| crystal | symmetry | system | method | remark | ¹⁷O quadrupolar coupling constant C_Q [MHz] | atomic spin population (Voronoi partitioning) [electrons] |
|---|---|---|---|---|---|---|
| o-HfO₂ | Pca2₁ | N substituting for O next to N substituting for O (N_O–N_O), charge +1, spin 1/2, on the O site with 3 Hf at a mean 2.10 Å and the O site with 3 Hf at a mean 2.10 Å, about C1 symmetry, nucleus: O with 4 Hf at 2.10 to 2.31 Å, 2.52 Å from the atom with the most spin | r2SCAN on HSE06 geometries | the electron may be partly the host's own | -1.52 | 0.008 |
| corundum (Al₂O₃) | - | Tc substituting for Al (Tc_Al), charge +3, spin 1/2, about C1 symmetry, nucleus: O with 3 Al at 1.91 to 2.12 Å and 1 Tc at 1.95 Å, 1.95 Å from the atom with the most spin | r2SCAN on HSE06 geometries | - | -2.66 | 0.025 |